amorphous HfO2 with 6.7 OH/nm², reaction Mo(cht)(CO)3 → Mo(cht)(CO)2* + CO (Mo(cht)(CO)3 = tricarbonyl(cycloheptatriene)molybdenum), 1.19 nm² supercell, gas pressure 10 Pa; transition-state theory on HSE06-D3(BJ)//r²SCAN+rVV10 (remark: r2SCAN+rVV10 missed its lab check on sticking probabilities; one patch of a glass that a learned potential made; the saddle may be that of another motion); Arrhenius activation energy referenced to the adsorbed state at 250 °C: 1.58 eV; common logarithm of the forward reaction rate coefficient (per second, from the adsorbed state) at 250 °C: -3.2; log10 of the back-reaction rate constant in s⁻¹ at 250 °C: 6.2; log10 of the reactive sticking coefficient at 250 °C: -9.2